Simulation summary

With r²SCAN on r²SCAN+rVV10 geometries, we obtain for one N2 molecule in HfAl2O5 in non-crystalline form (at one cell's bottleneck, in a ring of 4 Al, 2 Hf and 6 O atoms, centred 1.58 Å from the nearest atom of the undisturbed glass, closest contact N to O 2.06 Å) (remark: not checked against measurements; a learned potential made the glass; bonds of the glass change; for the intact gas, which may also react with the glass; the gas is partly an ion, which semilocal DFT favours; one of the path's saddles is unconfirmed, so the barrier may be too low; a lower path may be missing) a permeation energy barrier ΔE_perm (top of the easiest pathway through the glass, with the free gas as zero) of 5.87 eV and an activation energy for diffusion, from the most stable site to the top of the easiest path through the glass of 3.72 eV. Calculations on Zr at the Ir(111)/TaN(0001) coincidence interface with Ta-terminated WC-type TaN (solute coverage 1 atom per 1.02 nm², 16:13 coincidence cell, 13.9° rotation, TaN strained 2.7% and 2.7%) with r²SCAN (remark: not checked against measurements; an idealized interface, with no sites tried inside the TaN; the host has moments that may be an artifact; the conductor would break within itself first) yield a free-surface segregation energy of a solute from a substitutional site in bulk Ir to the Ir fracture surface (negative if bound) of -0.65 eV. With rev-vdW-DF2, we obtain for an ordered monolayer of the sulfonic acid C18H38O3S (R-SO3H → RSO3* + H*, R = octadecyl, H* on a surface anion) on adsorbate-free AlN(10-10) (packing density 3.24 molecules/nm², 1 per supercell) a number of gauche defects in the tails of 0 per cell, a mean count of surface attachment bonds of 2 per molecule and a mean d(O_mol–Al_surf) of 1.89 Å. Calculations on a nitrogen–calcium defect pair (N_O–Ca_Al) in α-aluminium oxide (R-3c) (lowest-energy configuration for each charge state) with HSE (remark: the supercell may bias an open shell's anisotropy; not checked against measurements) yield a strain derivative of the defect formation energy, dE_f/dε, for biaxial tension in the (001) plane, q = -1, EF at the VBM of -530 meV/%, a minimum ∂E_form/∂ε over orientations, uniaxial tension along [100] with lateral relaxation, charge state -1, Fermi level at Ev of -188 meV/% and a max. dE_f/dε over orientations (uniaxial stress ∥ [100], tensile ε > 0, q = -1, EF = E_VBM) of -185 meV/%. Calculations on the reaction SiMe3(NHSiMe3) → SiMe3* + NHSiMe3* (dissociative adsorption) on bare Si(100) surface, p(2×2) buckled-dimer reconstruction (1.18 nm² supercell) with r²SCAN+rVV10 yield a zero-point energy correction to the activation barrier from the adsorbed state of -0.02 eV, a zero-point correction to ETS − E(separated reactants) of 0.01 eV, a ΔZPE of adsorption prior to reaction of 0.03 eV and a ZPE correction to the reaction energy, separated reactants to product of 0.02 eV. Calculations on an O atom (bonded to 1 Ga and 3 Zn at 1.87 to 2.00 Å) in amorphous 1:1:4 indium-gallium-zinc oxide (quenched structure 5, no defects) with r²SCAN with semicore states (remark: such values missed their lab check; a learned potential made the glass) yield a ¹⁷O QCC (C_Q) of 2.15 MHz. Calculations on the reaction AlH3(N(CH3)3)* → AlH2(N(CH3)3)* + H* on Al-terminated Al3Ta(110) precovered with 7.2 Cl per nm² (surface cell area 1.4 nm²) with r²SCAN+rVV10//rev-vdW-DF2 (remark: the same calculation in rev-vdW-DF2 missed its lab check on clean surfaces' barriers; the layer has a lower arrangement that the search missed; the surface itself rearranges; may include a further rebuilding of the surface; the clean surface's value is doubtful) yield an ETS(covered) − ETS(clean), both relative to the gas phase of -0.03 eV. With r²SCAN-D4//ωB97X-D3(BJ), we obtain for the gas-phase abstraction Ru(MeCp)2 + OH → Ru(cyclo[C(CH2)CHCHCHCH])(MeCp) + H2O (remark: the same calculation in ωB97M-V missed its lab check on activation energies) a Δ‡H at 298 K (doublet PES, referenced to separated reactants) of -40.5 kJ/mol. With HSE, we obtain for scandium-doped wurtzite ZnO (8.33% of the cation sites) with 4.17% compensating cation vacancies (fully relaxed Zn42Sc4O48 supercell, one special quasi-random structure) (remark: this method missed its lab check) a theoretical band gap (counting any defect levels) of 2.75 eV. With PBE0-D3(BJ)/SMD//B3LYP-D4, we obtain for the aqueous oxidation of the Si-H bond of Si(SiH3)(OH)2-H (a cluster model of silicon) by H2O2 with F⁻ (3 further explicit waters, etchant at 1 mol/L, its parts already together, multistep oxidation) (remark: this method missed its lab check) an overall free-energy barrier ΔG‡ (25 °C, largest climb from the reactants or any earlier minimum) of 86.0 kJ/mol and a log10 k (Eyring, per bond, k in s⁻¹, 25 °C, 1 M preassociated etchant) of -2.3. With ωB97M-V/SMD//B3LYP-D4 with 12 explicit outer waters, we obtain for [Ga(NH2OH)2(H2O)4]³⁺(aq) + NH2OH(aq) ⇌ [Ga(NH2OH)3(H2O)3]³⁺(aq) + H2O (ligand, in any protonation state: hydroxylamine) (remark: this method missed its lab check; the method's mean absolute error on like measurements is 2.5 log units) a log10 K_assoc at T = 25 °C of 0.5 and a ΔrG° at 25 °C of -2.7 kJ/mol. Calculations on NO/graphene (one molecule, free-standing sheet, one C6 ring missing, 6 rim C replaced by O) (in its physisorption well on the way out) with r²SCAN+rVV10 yield a largest sheet-atom displacement of 0.00 Å and a total spin magnetic moment of 1 μ_B. With r²SCAN on HSE06 geometries, we obtain for a scandium–fluorine defect pair (Sc_Zr–F_O) in monoclinic zirconium oxide (P21/c) (charge +1, spin 1/2, on the O site with 3 Zr at a mean 2.09 Å, about C1 symmetry, nucleus: F with 2 Zr at 2.18 to 2.29 Å and 1 Sc at 2.19 Å, part of the defect, 2.79 Å from the atom with the most spin) a Voronoi spin population of the atom of 0.007 electrons. With r²SCAN + T-matrix and Boltzmann transport, we obtain for As on Si's site in beta-Si3N4 (P63/m) (charge -3, As relaxed off the site, like an interstitial beside a vacancy, no free-carrier scattering, 1e20 defects/cm³, averaged over directions) (remark: this method missed its lab check on dopants that give free carriers; the defect's scattering is probably a little low; this method makes the pure crystal's conductivity far too high) a LTC at room temperature with the defect modelled solely by changes in interatomic force constants of 79.0 W/mK. With r²SCAN-D4//ωB97X-D3(BJ), we obtain for the pre-reaction complex for the gas-phase abstraction reaction Zn(C2H5)2 + Cl → Zn(CH3CH)(C2H5) + HCl (S = 1/2) (remark: not checked against measurements) an enthalpy relative to the separated reactants at 298 K of -232.3 kJ/mol. Calculations on Rh(hfac)(CO)2 adsorbed on Rh(211) precovered with 11.2 B per nm² (1.78 nm² cell, hfac: hexafluoroacetylacetonate) with rev-vdW-DF2 yield a net Bader charge of the adsorbate of -0.83 e, a work function shift upon adsorption of 0.39 eV and a highest harmonic wavenumber of the adsorbate of 2999 1/cm. With r²SCAN + one-dimensional multiphonon theory with HSE06 coupling, we obtain for a magnesium–beryllium defect pair (Mg_Ga–Be_Ga) in hexagonal gallium(III) nitride (spin magnetic moments of 1 and 0 μB in charge states +1 and 0, respectively) (remark: one charge is never the lowest (negative U); the spin is unsure; one charge would lose its carrier to a band; other routes probably dominate; such values missed their lab check badly, and real capture can be far faster) an electron trapping cross-section at room temperature, direct multiphonon mechanism, trap charge +1 before capture of 1.1e-19 cm². Calculations on the gas-phase dissociative ionization e⁻ + BMe2(CH2Ph) → BMe(CH2Ph) + CH3⁺ + 2 e⁻ with B2GP-PLYP-D3(BJ)//ωB97X-D3(BJ) (remark: not checked against measurements) yield a minimum energy thermochemically required for the reaction at 0 K of 14.12 eV. With PBE0-D3(BJ)//ωB97X-D3(BJ), we obtain for the reactant complex of the gas-phase abstraction TaH3Cp2 + NH2 → TaH2Cp2 + NH3 (doublet) (remark: not checked against measurements; strong spin-orbit coupling is left out) an enthalpy relative to the separated reactants at 298 K of -15.3 kJ/mol. With r²SCAN+rVV10 on rescaled r²SCAN geometries, we obtain for the bound N–vacancy pair, with the vacancy on the Si site, in tantalum disilicide (P6222) (remark: not checked against measurements) a log₁₀ cv for 50% N trapping at 100 °C (cv in vacancies per host atom) of -17.4, a log₁₀ cv for 50% N trapping at 400 °C (cv in vacancies per host atom) of -9.9 and a log₁₀ cv for 50% N trapping at 800 °C (cv in vacancies per host atom) of -6.5. Calculations on one impact of a neutral 35 eV Ar atom on Mo(110) with 0.5 ML O in threefold hollows, (2×1) (perpendicular incidence, target point 0.1 Å from the highest Mo, line 1.77 Å from O lying 1.1 Å above the top and 1.78 Å from O lying 1.1 Å above the top, substrate at 0 K) with r²SCAN+rVV10 on r²SCAN geometries (remark: not checked against measurements; one trajectory, not a mean) yield an E_final − E_initial (relaxed slab + outgoing species at rest vs. untouched slab + free projectile) of 0.43 eV. With rev-vdW-DF2 on r²SCAN+rVV10 geometries, we obtain for one carbon atom on free-standing monolayer hexagonal BN with a four-atom pore made by removing one B and its three neighbours (remark: r2SCAN+rVV10 missed the one such barrier measured; bonds of the sheet break open; the top is no saddle, but the path's highest minimum; partly strain, at r2SCAN+rVV10's lattice constant) a relative energy ΔE at the permeation TS (vs. free atom) of -5.72 eV and a penetration TS energy referenced to an adatom on the defect-free sheet of -4.58 eV. With DD-RSH-CAM, we obtain for a lithium substitutional on yttrium (Li_Y) in rhombohedral yttrium oxide fluoride (remark: the host's gap may be too wide) an ε(0/-2) − Ev of 3.25 eV and an Ec − ε(0/-2) of 5.27 eV. Calculations on Ni substituting for Sc at the Σ3 (112)[1-10] symmetric tilt grain boundary in L12 Al3Sc (one solute atom per 1.64 nm²) with GGA-PBEsol (remark: not checked against measurements; the cut leaves faces that lie above the crystal's plain ones) yield a Rice-Wang change in work of separation per solute atom, solute left in its as-cleaved position (negative if embrittling) of -0.39 eV. Calculations on N diffusion along the coincidence interface of Rh(111) with Ti(0001) (matched at 16:13 surface cells, rotated by 13.9°, Ti strained by 1.6% and 1.6%) with r²SCAN (remark: this method missed its lab check; an idealized interface; the defect probably lies lower away from the interface; a lower state lies just beyond the searched zone) yield an interstitial nitrogen energy relative to the most stable nitrogen state there of 0.00 eV. Calculations on a polar-face SiO2/4H-SiC structure with one Si atom near the interface replaced by Al (1.3 Å into the amorphous SiO2 from interface 2, the C face, (000-1), of 4H-SiC against SiO2, at a site bonded to 1 C + 3 O) with TASK (remark: one site in one model; the same calculation in HSE06 missed its lab check) yield a Hubbard U of the defect level, U_eff, with q = 0 as the middle charge state of 0.69 eV. Calculations on an ordered monolayer of the amine C4H11N (R-NH2 → RNH2*, R = butyl) on bare wurtzite ZnO(10-10) (packing density 3.98 molecules/nm², 2 per supercell) with rev-vdW-DF2 (remark: this kind of calculation missed its lab check; such changes were mostly too negative) yield a coating-induced vacuum level shift without band bending of -2.46 eV. With LAK on r²SCAN geometries, we obtain for a Ga atom (bonded to 4 O at 1.82 to 1.86 Å) (the 3rd highest in coupling of 4 such) in amorphous Ga-Zn oxide (Ga:Zn = 2:1) (defect-free, quenched sample 8) (remark: such values missed their lab check; a learned potential made the glass; the sign means little, as η is near 1) a NQCC C_Q for Ga-71 of -11.0 MHz. Calculations on an osmium substitutional on hafnium (Os_Hf) in monoclinic hafnium dioxide (P21/c) (charge +3, spin 1/2, about C1 symmetry, nucleus: O with 1 Os at 1.96 Å and 2 Hf at 2.14 to 2.16 Å, 1.96 Å from the atom with the most spin) with PBEsol on HSE06 geometries yield a ¹⁷O Fermi contact term of -0.94 MHz, a ¹⁷O dipolar hyperfine coupling T (A∥ = a_iso + 2T) of -5.39 MHz, a ¹⁷O NQCC of -6.03 MHz and a Voronoi spin population of the atom of 0.030 electrons. With HSE06 on r²SCAN+rVV10 geometries, we obtain for layered hexagonal (held flat) AlN with Y on 8.33% of the cation sites (clamped to the wurtzite phase's (0001) plane at -1% biaxial strain, one quasi-random Al44Y4N48 cell) (remark: this method missed its lab check) a theoretical band gap (counting any defect levels) of 3.86 eV. With r²SCAN+rVV10, we obtain for the band of the C-C stretch of CH bonded to two C and Ru (the highest in wavenumber of 5 such; 2 modes per cell) at the reacting site after the step RuCp2 → Ru(C5H5)* + C5H5* on clean (0001) surface of ruthenium (cell area 1.0 nm²) (remark: not checked against measurements; the product may have lower forms) an infrared intensity I⊥ (per cell, field perpendicular to the surface plane) of 0.4 km/mol. Calculations on V_O in a-In-Ga-Zn-O (In:Ga:Zn = 2:1:2) (161-atom cell, configuration 1) with HISS (remark: a learned potential made the glass; not checked against measurements) yield an energy of the conduction band minimum relative to the (+2/0) transition level, between each charge state's most favourable site of -0.38 eV.